DFT results

compound & symmetry & system & functional & result \\
\hline
β-trilithium antimonide & - & ε_[110] = -1.6%, uniaxial & DFT-PBEsol & Poisson's ratio (Hill average) 0.179; longitudinal speed of sound in a polycrystal 4.569 km/s; transverse speed of sound in a polycrystal 2.856 km/s; elastic Debye temperature 365.1 K \\
C3 Si2 Ta1 & I-4m2 & - & DFT (LDA) & elastic constant C33 330.9 GPa; elastic constant C44 82.14 GPa; Poisson's ratio (Hill average) 0.331; longitudinal speed of sound in a polycrystal 7.051 km/s; transverse speed of sound in a polycrystal 3.546 km/s; elastic Debye temperature 525.4 K \\